Crystal, Space group, System, Functional, Remark, Volume [Å³/atom]
HfNi2Si2, I4/mmm, -2% uniaxial strain along [001], DFT-PBEsol, -, 13
B2 IrAl, Pm3̄m, under an applied pressure of 2 GPa, DFT (LDA), -, 13
ordered AlP₀.₅As₀.₅, R3m, -1.5% strain applied along the [0001] axis, GFN1-xTB (tight binding), -, 21
HfNbO₄, P4̄m2, -, DFT-PBEsol, -, 11
CoPd, C2/m, -0.5% (100) biaxial strain, MEAM (force field), -, 13
SbGaNAs, Pmm2, -, MACE-MPA-0 (machine-learned potential), -, 20
Mo₂TiCrN₄, P2/m, -, DFT-PBE, -, 10
titanium orthosilicate, Cmmm, -, DFT (r2SCAN), -, 9
CoNiSi, F4̄3m, -, DFT (LDA), doubtful, 12
Zr2Ta3NbN6, P-6m2, -, DFT (r2SCAN), -, 11
CoIr₂NiSi₄, Pm, under an applied pressure of 12 GPa, DFT-PBE, -, 12
Ca₃MgO₄, P4/mmm, -, DFT-PBEsol, -, 13